Computed values

In-Ga-Zn oxide (amorphous, 1:1:2 metal atomic ratio), O atom (bonded to 1 In, 1 Ga and 1 Zn; 3.13 Å from the defect) at an O vacancy holding one H (charge +1; as H on metal; the missing O was bonded to 1 Ga and 2 Zn; nearest metals Ga at 1.9 Å, Zn at 1.9 Å, Zn at 2.5 Å, Ga at 3.3 Å and Zn at 3.4 Å)
functional: r²SCAN
remark: not checked against measurements; a learned potential made the glass; without the cell's charged background, about 0.2 eV higher per unit of positive charge; with the core hole its sign may differ
initial-state O 1s core-level shift (CLS) from the mean O binding energy in the defect-free film: 0.14 eV
initial-state O 1s core-level shift (CLS) from the same atom's binding energy in the pristine structure: 0.18 eV

a-In-Zn-O (cation ratio In:Zn = 1:2), O atom (neighbours Zn at 1.88 Å (which has 4 O), Zn at 2.04 Å (4 O), In at 2.24 Å (6 O), In at 2.30 Å (5 O); 2.37 Å from the defect) at interstitial H (charge -1; as H on metal; nearest metals Zn at 1.6 Å, In at 1.8 Å, Zn at 2.4 Å, Zn at 2.9 Å and Zn at 3.1 Å)
functional: r²SCAN
remark: not checked against measurements; a learned potential made the glass; usually not the lowest form at this charge; without the cell's charged background, about 0.2 eV higher per unit of positive charge; with the core hole its sign may differ
initial-state O 1s core-level shift (CLS) from the mean O binding energy in the defect-free film: -0.42 eV
initial-state O 1s core-level shift (CLS) from the same atom's binding energy in the pristine structure: -0.40 eV